Calculated properties

amorphous SiO2 with 4.1 OH/nm², band of the symmetric C-H stretch of CH3 bonded to C (mixed with the symmetric C-H stretch of CH2 bonded to C and O; one mode per cell) at the reacting site after the step O-H* + SiMe3(OEt) → O-SiMe2(OEt)* + CH4, A_cell = 1.5 nm² by rev-vdW-DF2 (remark: such values missed their lab check in r2SCAN+rVV10; one small patch, and a learned potential made the glass; the product may have lower forms) -> harmonic wavenumber 2945 cm-1